{"compound": "wurtzite AlN", "space_group": "P63mc", "system": "(10-10) surface, 10.8 Å film", "method": "r2SCAN meta-GGA", "electron affinity [eV]": 2.7, "measured": "AlN (P63mc): electron affinity 1.9 eV"}
{"compound": "TiSnSe4(110)", "space_group": "Imma, orthorhombic", "system": "5.2 Å thick layer", "method": "r2SCAN meta-GGA", "electron affinity [eV]": 5.1}
{"compound": "chalcopyrite cadmium germanium diphosphide(110)", "system": "6.1 Å thick layer", "method": "revPBE", "electron affinity [eV]": 4.6, "measured": "CdGeP2 (chalcopyrite, I-42d): electron affinity 3.98 eV"}
{"compound": "K5Cl3Br2(100)", "space_group": "Immm, orthorhombic", "system": "9.0 Å thick layer", "method": "DFT (PBE)", "electron affinity [eV]": 0.9}
{"compound": "Ge10SiCP12", "system": "isolated sheet", "method": "PW91", "electron affinity [eV]": 4.5}
{"compound": "lead(II) carbonate (PbCO3)", "system": "(010) slab, roughly 8 Å in thickness, outermost O sites occupied by S", "method": "WC", "electron affinity [eV]": 3.4}
{"compound": "Cd2SeS(100)", "space_group": "Pmn2_1, orthorhombic", "system": "6.4 Å thick layer", "method": "AM05", "electron affinity [eV]": 3.8}
{"compound": "InGa2SbAs2", "space_group": "P3m1", "system": "(11-20) surface, 4.3 Å film", "method": "DFT (PBE)", "electron affinity [eV]": 3.8}
{"compound": "Cu3In2AlO6", "space_group": "C2/m", "system": "(100) surface, 10.1 Å film", "method": "r²SCAN+rVV10", "electron affinity [eV]": 4.4}
{"compound": "wurtzite MgTe", "space_group": "P63mc", "system": "(10-10) surface, 11.9 Å film", "method": "DFT (PBE)", "electron affinity [eV]": 3.2}
{"compound": "Ge2SSe", "space_group": "P2_1/m, monoclinic", "system": "isolated sheet, 1L", "method": "WC", "electron affinity [eV]": 3.5}
{"compound": "GeBiSbTe4", "space_group": "R3m, rhombohedral", "system": "isolated sheet, 2 monolayers", "method": "LAK", "remark": "doubtful", "electron affinity [eV]": 4.0}
{"compound": "2H-germanium(0001)", "system": "9.9 Å film with H-terminated surfaces", "method": "rSCAN", "electron affinity [eV]": 4.0}
{"compound": "zinc silicon nitride (ZnSiN2)", "space_group": "R3m, rhombohedral", "system": "(11-20)-oriented surface, 9.2 Å thick layer", "method": "HSE06@PBE", "electron affinity [eV]": 3.9}
{"compound": "MgCdTe2(11-20)", "space_group": "R3m, rhombohedral", "system": "9.2 Å thick layer", "method": "DFT (PBEsol)", "electron affinity [eV]": 3.7}
{"compound": "CuPt-ordered InGaAs2(11-20)", "system": "8.3 Å thick layer", "method": "HSE06 hybrid DFT", "electron affinity [eV]": 3.6}
{"compound": "titanium(IV) oxide (TiO2)", "space_group": "P6_222, hexagonal", "system": "(11-20)-oriented surface, 6.7 Å thick layer", "method": "r2SCAN meta-GGA", "electron affinity [eV]": 4.0, "measured": "TiO2 (rutile, P42/mnm): electron affinity 4 eV (single crystal, derived from Au barrier height, assuming effective mass 9 m0, Au Schottky barrier)"}
{"compound": "MnBi2Se2Te2", "space_group": "R-3m", "system": "sheet, 1 layer", "method": "PBE+D3(BJ)", "electron affinity [eV]": 4.6}
{"compound": "InGaSeTe", "space_group": "R3m, rhombohedral", "system": "isolated sheet, 1L", "method": "PBE+D3(BJ)", "remark": "doubtful", "electron affinity [eV]": 4.4}
{"compound": "tin(II) oxide (SnO)", "space_group": "Pmn2_1, orthorhombic", "system": "isolated sheet, 1L", "method": "SCAN", "electron affinity [eV]": 2.8, "measured": "SnO (P4/nmm): electron affinity 3.8 eV (printed film about 4 nm thick, UPS)"}
{"compound": "GeSiO4", "space_group": "Cmmm", "system": "(010) surface, 6.1 Å film", "method": "DFT (PBEsol)", "electron affinity [eV]": 5.5}
{"compound": "Si2CGe", "space_group": "I-42d", "system": "(110) surface, 3.5 Å film", "method": "rev-vdW-DF2", "electron affinity [eV]": 4.4}
{"compound": "A-type lutetium(III) oxide(0001)", "space_group": "P-3m1, trigonal", "system": "17.2 Å thick layer", "method": "PBE+D3(BJ)", "electron affinity [eV]": 2.7, "measured": "Lu2O3 (Ia-3): electron affinity 2 eV"}
{"compound": "MgPb3O4", "space_group": "I4mm, tetragonal", "system": "isolated sheet, 1L", "method": "vdW-DF-C09", "remark": "doubtful", "electron affinity [eV]": 1.5}
{"compound": "OI-hafnium dioxide(001)", "system": "15.1 Å thick layer", "method": "HSE06@PBE", "electron affinity [eV]": 3.3, "measured": "HfO2 (phase not stated): electron affinity 2.5 eV"}
{"compound": "beta-caesium chloride(001)", "system": "10.3 Å thick layer", "method": "DFT (PBE)", "electron affinity [eV]": 1.1}
{"compound": "WSeTe", "space_group": "P-3m1, trigonal", "system": "isolated sheet, 1L", "method": "PBE+D3(BJ)", "remark": "doubtful", "electron affinity [eV]": 3.8}
{"compound": "wurtzite gallium monoarsenide(10-10)", "system": "6.9 Å thick layer", "method": "DFT (PBEsol)", "electron affinity [eV]": 3.9, "measured": "GaAs (F-43m): electron affinity 4.07 eV (300 K)"}
{"compound": "CdZn4SSe4", "space_group": "Imm2", "system": "(100) surface, 4.0 Å film", "method": "RPBE", "electron affinity [eV]": 3.0}
{"compound": "HfZrO4", "space_group": "P21", "system": "(100) surface, 10.2 Å film", "method": "DFT (PBEsol)", "electron affinity [eV]": 3.9}
{"compound": "CdGeBr6", "system": "isolated sheet", "method": "r2SCAN meta-GGA", "electron affinity [eV]": 5.4}
{"compound": "chalcopyrite ZnSnP2", "space_group": "I-42d", "system": "(110) surface, 6.0 Å film", "method": "DFT (PBE)", "electron affinity [eV]": 5.0, "measured": "ZnSnP2 (chalcopyrite, I-42d): electron affinity 4.25 eV"}